compound; case; theory; remark; result
amorphous In-Ga oxide (In:Ga = 1:2); O atom (neighbours Ga at 1.86 Å (which has 5 O), In at 2.09 Å (5 O), In at 2.10 Å (5 O)), defect-free, quenched sample 3, 1 eV broadening, energy scale calibrated to ZnO's measured peak; r²SCAN with half a core hole; "such values missed their lab check; a learned potential made the glass"; "O K-edge absorption onset at a cross section of 0.25 Mb 531.69 eV; E_centroid (O K-edge XAS, 528–548 eV) 538.93 eV; X-ray absorption peak energy E_p (O K edge, 1st of 4 peaks) 533.2 eV; energy of the 2nd of 4 peaks in the O K-edge XANES 535.3 eV; O K-edge XAS peak energy E_peak (3rd of 4) 538.0 eV; O K-edge XANES peak energy (peak 4 of 4) 546.1 eV"
amorphous indium gallium zinc oxide with an atomic ratio of In:Ga:Zn = 3:1:1; "O atom (neighbours Ga at 1.84 Å (which has 4 O), Ga at 1.86 Å (4 O), In at 2.13 Å (5 O); 2.41 Å from the defect) at an O vacancy (charge +2; the missing O was bonded to 2 In and 1 Ga; nearest metals Ga at 2.1 Å, In at 2.2 Å, In at 2.3 Å, In at 3.1 Å and Zn at 3.4 Å), 1 eV broadening, energy scale calibrated to ZnO's measured peak"; r²SCAN with half a core hole; "such values missed their lab check; a learned potential made the glass"; "O K-edge absorption onset at a cross section of 0.25 Mb 532.48 eV; E_centroid (O K-edge XAS, 528–548 eV) 538.95 eV; energy of the sole O K-edge XANES peak 536.9 eV"
amorphous In-Ga-O with In:Ga = 2:1; O atom (neighbours Ga at 1.86 Å (which has 4 O), In at 2.10 Å (5 O), In at 2.14 Å (6 O)), defect-free, quenched sample 8, 1 eV broadening, energy scale calibrated to ZnO's measured peak; r²SCAN with a full core hole; "such values missed their lab check; a learned potential made the glass"; "O K-edge absorption onset at a cross section of 0.25 Mb 531.96 eV; E_centroid (O K-edge XAS, 528–548 eV) 538.34 eV; X-ray absorption peak energy E_p (O K edge, 1st of 3 peaks) 534.1 eV; energy of the 2nd of 3 peaks in the O K-edge XANES 538.4 eV; O K-edge XAS peak energy E_peak (3rd of 3) 546.3 eV"
amorphous indium gallium zinc oxide with an atomic ratio of In:Ga:Zn = 3:2:1; O atom (neighbours Ga at 1.85 Å (which has 5 O), In at 2.08 Å (6 O), In at 2.15 Å (6 O)), defect-free, quenched sample 7, 1 eV broadening, energy scale calibrated to ZnO's measured peak; r²SCAN with half a core hole; "such values missed their lab check; a learned potential made the glass"; "O K-edge absorption onset at a cross section of 0.25 Mb 531.22 eV; E_centroid (O K-edge XAS, 528–548 eV) 538.92 eV; X-ray absorption peak energy E_p (O K edge, 1st of 3 peaks) 534.0 eV; energy of the 2nd of 3 peaks in the O K-edge XANES 539.3 eV; O K-edge XAS peak energy E_peak (3rd of 3) 546.9 eV"